First-principles data

formula, space group, case, method, remark, surface energy [J/m²]
Ti2CoNiSi2, Pmc21, "(010) surface, 13.8 Å film", HISS, doubtful: it includes the strain energy of another functional's geometry, 2.88